| Formula | Symmetry | System | Method | Remark | Result |
|---|---|---|---|---|---|
| orthorhombic BaZn2As2 | - | electron transport | r2SCAN + SOC | The undoped crystal's own electrons and holes change the coefficient by 10 μV/K or more up to 10¹⁸ per cm³ at 600 K and up to 10¹⁹ at 900 K, and the second set's often at heavier doping and lower temperature too. Those values hang on the gap, and on giving electrons and holes the same relaxation time. r2SCAN usually makes a gap too narrow. HSE06 gives these bands a gap of 0.72 eV | S (600 K, doping 1e+18 cm⁻³) -447 μV/K; S (600 K, doping 1e+19 cm⁻³) -296 μV/K; S (600 K, doping 1e+20 cm⁻³) -128 μV/K |
| CaSb2F12 | C2 | - | r2SCAN+rVV10 and r2SCAN | - | peak center of the strongest Raman line 620 cm^-1; percent area of the most intense Raman band 38; Raman scattering efficiency of the most intense mode 51 ×10⁻⁹ per cm per sr; differential Raman cross section per unit volume summed over all lines 130 ×10⁻⁹ per cm per sr; ⟨ε∞⟩ 2.08 |
| Ti3C2O | C2/m | - | r2SCAN | - | λe-ph 0.38; Σλ_ν/λ for the three lowest phonon branches (ν = 1–3) 12 %; SC transition temperature (Tc) 0.54 K; anisotropic superconducting transition temperature 0.71 K; McMillan superconducting critical temperature 0.63 K; Allen-Dynes superconducting critical temperature 0.64 K |
| Sr2Zn2As3 | C2/m | - | r2SCAN | - | highest infrared-active longitudinal optical mode frequency 222 cm^-1 |
| Ba2Zn2P2O | C2/m | holes | r2SCAN + SOC | The undoped crystal's own electrons and holes change the coefficient by 10 μV/K or more up to 10¹⁸ per cm³ at 900 K, and the second set's often at heavier doping and lower temperature too. Those values hang on the gap, and on giving electrons and holes the same relaxation time. r2SCAN usually makes a gap too narrow. HSE06 gives these bands a gap of 1.61 eV | S (600 K, doping 1e+18 cm⁻³) 684 μV/K; S (600 K, doping 1e+19 cm⁻³) 487 μV/K; S (600 K, doping 1e+20 cm⁻³) 299 μV/K; S (600 K, doping 1e+21 cm⁻³) 124 μV/K |
| MgFe2PdO6 | R3 | - | r2SCAN+U | - | specific heat cv at 298 K 0.552 J g⁻¹ K⁻¹ |
| NiSi2 | Cmce | - | r2SCAN | without LO-TO splitting | maximum zone-center phonon frequency (no LO-TO splitting) 416 cm^-1 |
| LiErO2 | P2_1/c | calculated at 600 K | r2SCAN | - | phonon frequency at which cumulative κ_lat reaches 50% of the total 56 cm^-1; phonon frequency at which cumulative κ_lat reaches 90% of the total 256 cm^-1 |